DFT results

| Crystal | Symmetry | Case | Functional | Remark | Result |
|---|---|---|---|---|---|
| substrate-free HfO2 film 5 cation layers thick, cut parallel to the (-111) plane of the monoclinic P21/c crystal | - | 1 HF(ads) per side per cell, cell area 44 Å² | r2SCAN+rVV10 | not checked against measurements | change from the bulk in the spacing between cation layers 1 and 2 (counted from the surface, mean of both faces) -0.6 %; change from the bulk in the spacing between cation layers 2 and 3 (counted from the surface, mean of both faces) 0.0 % |
| amorphous HfO2 on amorphous SiO2 | - | O atom (bonded to 3 Hf at 2.05 to 2.37 Å; 5.3 Å from the defect's centre; 2.5 Å into the amorphous HfO2 from the interface) at interstitial H (charge -1; 1.8 Å into the amorphous SiO2 from the interface) in a stack | r2SCAN ΔSCF on HSE06 geometries | atoms' shifts narrowly missed their lab check; one small model of the interface | core-level O 1s binding-energy shift (relative to the same atom without the defect) -0.13 eV |
| amorphous SiO2 with 4.1 OH/nm² | - | band of the bend of CH bonded to two C and Hf (mixed with the C-C stretch of CH bonded to two C and Hf; the 4th highest in wavenumber of 6 such; 2 modes per cell) at the reacting site before the step O-H* + (O)2Hf(C5H5)(NMe2)* → (O)3Hf(C5H5)* + HNMe2 (earlier: HfCp(NMe2)3 binds at O-H and loses NMe2 as HNMe2, then the grafted group loses NMe2 as HNMe2 to another O-H), computational cell 1.5 nm² in area | DFT (PBEsol) | such values missed their lab check in r2SCAN+rVV10; one small patch, and a learned potential made the glass | harmonic wavenumber (intensity-weighted mean) 1004 cm-1 |
| OH⁻ cleavage of Si-O in Si(C6H5)(OH)2-OSiH3(aq), a cluster model of a low-κ film or a silane monolayer | - | extra explicit waters: 3, etchant: 1 M, mechanism: associative | r2SCAN-D4/SMD//B3LYP-D4 | this method missed its lab check; the change with temperature is unreliable | log10 of the Eyring rate per bond in s⁻¹ (80 °C, 1 mol/L of etchant) 5.8 |
| α-Al2O3 | R-3c | Hf on Al's site next to interstitial O, charge 0, spin 1/2, about C1 symmetry, nucleus: Al with 6 O at 1.83 to 2.03 Å, 1.91 Å from the atom with the most spin | r2SCAN on HSE06 geometries | this charge is never the stable one | quadrupole coupling eQVzz/h of ²⁷Al 4.63 MHz; net spin on the atom (in its Voronoi cell) -0.004 electrons |
| (Si, Sn):HfO2, antipolar orthorhombic Pbca, Si/(all cations) = 3.12%, Sn/(all cations) = 3.12% | - | fully relaxed, single Hf30SiSnO64 SQS | r2SCAN+rVV10 | not checked against measurements | shortest edge of the pseudocubic cell 4.981 Å; middle edge of the pseudocubic cell 5.045 Å; longest edge of the pseudocubic cell 5.201 Å |
| the aqueous cleavage of the Si-Si bond of SiF3-SiH2F (a cluster model of silicon) by HF | - | 3 further explicit waters, etchant at 1 mol/L, associative path | PBE0-D3(BJ)/SMD//B3LYP-D4 | this method missed its lab check; the change with temperature is unreliable | log10 of the Eyring rate per bond in s⁻¹ (80 °C, 1 mol/L of etchant) -3.4 |
| (OH + H)/Si(100)-(2×1) at one pair per dimer with all OH along the same edge of the row | - | reaction O-H* + O-SiH(NMe2)2* → (O)2SiH(NMe2)* + HNMe2 (later ligand exchange; following O-H* + SiH(NMe2)3 → O-SiH(NMe2)2* + HNMe2; the grafted Si is bonded to one O of the surface), simulation box cross-sectional area: 1.18 nm2 | rev-vdW-DF2//r2SCAN+rVV10 | not checked against measurements; may be largely strain | reaction energy (to the separated products) 0.36 eV; reaction energy (to the adsorbed products, before desorption) 0.04 eV; desorption energy of the gaseous product 0.33 eV |